PBE0-D3(BJ)/SMD//B3LYP-D4 run on aqueous oxidation of the Si-Si bond of SiH-Si at a corner of a ten-atom cage cut from silicon and capped with H, as on a (111) face (a cluster model of silicon) by peracetic acid, etchant conc. 1 M, single-step oxidation, 3 added explicit H₂O (remark: this method missed its lab check) finished: Gibbs free energy barrier at 25 °C (largest rise from the reactants or any preceding minimum) = 106.0 kJ/mol, log10 k (Eyring, per bond, k in s⁻¹, 25 °C, 1 M etchant) = -5.8
HSE06 run on Si vacancy near the HfO₂/Si(001) interface, 1.7 Å inside the Si from Si/HfO₂ interface 1 (top (001) face of Si), site with 4 bonds to Si (remark: one site in one model; a metastable level; not converged with the cell's size; this method missed its lab check; includes rebonding) finished: charge transition level above the Si VBM for 0 → -1, at the fixed geometry of the initial charge state = 1.09 eV, ionic relaxation energy in charge state -1 after a vertical transition from charge state 0 = 0.43 eV, charge transition level above the Si VBM for -1 → 0, at the fixed geometry of the initial charge state = 0.25 eV, ionic relaxation energy in charge state 0 after a vertical transition from charge state -1 = 0.41 eV, ΔQ = (Σ m_i ΔR_i²)^½ between charge states 0 and -1 = 8.7 amu^½ Å
transition-state theory on rev-vdW-DF2//r²SCAN+rVV10 run on amorphous Al2O3 with 7.2 OH per nm², reaction OH* + AcOH → OAc* + H2O (AcOH = acetic acid), 1.11 nm² cell, gas at 10 Pa (remark: this method missed its lab check on sticking probabilities; includes a surface proton's move; one patch of a glass that a learned potential made; other bonds change too; the slab has a lower form; with estimated vibrations) finished: log10(net TOF / s⁻¹) at 150 °C, without competing reactions = 4.5, log10(net TOF / s⁻¹) at 250 °C, without competing reactions = 4.5, log10(net TOF / s⁻¹) at 350 °C, without competing reactions = 4.3, log10(net TOF / s⁻¹) at 450 °C, without competing reactions = 4.0
ωB97X-D3(BJ) run on gas-phase reaction WCl₆ + HCOOH → W(HCOO)Cl₅ + HCl finished: length of the reacting W–Cl bond in the first reactant = 2.27 Å, Mayer bond index for the W-Cl bond that reacts in the first reactant = 1.17, Hirshfeld partial charge on the W atom of the first reactant = 0.57 e, d(H–O) of the reacting bond in the second reactant = 0.97 Å, Mayer's bond order for the reacting hydrogen-oxygen bond in the second-listed reactant = 0.95